Calculated properties

chalcopyrite-type SnZnSb$_2$ by WC => arithmetic mean of the Voigt and Reuss shear moduli 22.76 GPa, Young's modulus (Voigt–Reuss–Hill average) 58.97 GPa, elastic modulus C$_{11}$ 68.04 GPa, elastic modulus C$_{12}$ 38.45 GPa, elastic modulus C$_{13}$ 37.22 GPa, elastic modulus C$_{33}$ 70.14 GPa
InGa2BP4 (space group Amm2) by PBEsol => arithmetic mean of the Voigt and Reuss shear moduli 50.18 GPa, Young's modulus (Voigt–Reuss–Hill average) 125.9 GPa, ν$_{VRH}$ 0.255, Vickers hardness H$_V$ from an empirical formula 7.578 GPa, longitudinal wave speed c$_L$ in a polycrystal 6.001 km s⁻¹, polycrystalline transverse sound velocity 3.443 km s⁻¹
Co$_3$MgCaO$_8$ (space group Cm) by SevenNet-0 (machine-learned potential) => arithmetic mean of the Voigt and Reuss shear moduli 32.68 GPa, Young's modulus (Voigt–Reuss–Hill average) 88.04 GPa, frequency of the highest optical mode at Γ in the computed cell 567.6 cm^-1, ΔE$_{mix}$ vs. C2/m Ca$_2$Co$_3$O$_8$ and C2/m Mg$_2$Co$_3$O$_8$ 12.60 meV per atom, ν$_{VRH}$ 0.347, longitudinal wave speed c$_L$ in a polycrystal 5.641 km s⁻¹
MgPd7Sb2As2 (space group C2/m) by PET-MAD-S 1.6 (machine-learned potential) => arithmetic mean of the Voigt and Reuss shear moduli 30.86 GPa, Young's modulus (Voigt–Reuss–Hill average) 84.08 GPa, ν$_{VRH}$ 0.362, longitudinal wave speed c$_L$ in a polycrystal 4.118 km s⁻¹, polycrystalline transverse sound velocity 1.914 km s⁻¹, Debye temperature (elastic) 240.1 K
RuMoTi$_2$Sr$_4$O$_{12}$ (space group I4/mmm) by HSE06 => arithmetic mean of the Voigt and Reuss shear moduli 103.9 GPa, Young's modulus (Voigt–Reuss–Hill average) 262.3 GPa, frequency of the highest optical mode at Γ in the computed cell 821.5 cm^-1, ν$_{VRH}$ 0.262, longitudinal wave speed c$_L$ in a polycrystal 7.477 km s⁻¹, polycrystalline transverse sound velocity 4.245 km s⁻¹
Al$_4$CoTi (space group Amm2) by MACE-MPA-0 (machine-learned potential) => arithmetic mean of the Voigt and Reuss shear moduli 57.72 GPa, Young's modulus (Voigt–Reuss–Hill average) 149.2 GPa, ν$_{VRH}$ 0.293, longitudinal wave speed c$_L$ in a polycrystal 6.948 km s⁻¹, polycrystalline transverse sound velocity 3.761 km s⁻¹, Debye temperature (elastic) 511.7 K
Ir$_3$RuS$_8$ (space group R$\bar{3}$) by MACE-MPA-0 (machine-learned potential) => arithmetic mean of the Voigt and Reuss shear moduli 126.7 GPa, Young's modulus (Voigt–Reuss–Hill average) 311.5 GPa, frequency of the highest optical mode at Γ in the computed cell 370.6 cm^-1, ΔE$_{mix}$ vs. Pa$\bar{3}$ IrS$_2$ and Pa$\bar{3}$ RuS$_2$ -7.159 meV per atom, ν$_{VRH}$ 0.230, longitudinal wave speed c$_L$ in a polycrystal 6.565 km s⁻¹
Al$_{12}$Nb$_5$Ti$_6$Ta (space group I4mm) by PET-OMAD-S (machine-learned potential) => arithmetic mean of the Voigt and Reuss shear moduli 56.28 GPa, Young's modulus (Voigt–Reuss–Hill average) 146.5 GPa, frequency of the highest optical mode at Γ in the computed cell 325.6 cm^-1, ΔE$_{mix}$ vs. P4/mmm TiNbAl$_2$ and P4/mmm TaTiAl$_2$ 0.005 meV per atom, ν$_{VRH}$ 0.302